Simulation summary

r2SCAN+U+rVV10 predicts that AgCl₆FeRb₂ (I4/mmm, #139) has a formation enthalpy of -1.51 eV/atom. r2SCAN+U gives NiO₄Te (P2₁2₁2, #18) a maximum on-site magnetic moment of 1.69 μ_B, a spontaneous magnetization of 0.00 T and a min(E_non-FM) − EFM of -6.6 meV per magnetic atom.